Simulation summary

tetragonal V$_2$Cu$_3$ (I4/mmm) by r2SCAN meta-GGA => density 7.987 g/cm3, mean nearest-neighbour distance 2.521 Å, a-axis lattice constant 2.521 Å, lattice parameter c 19.14 Å, Cu-site bond length averaged over the 12 nearest neighbours 2.576 Å